First-principles data

rhombohedral SrAlF$_6$ (R$\bar{3}$m, #166)
functional: r²SCAN
calculated whole band gap of the insulating spin: 9.33 eV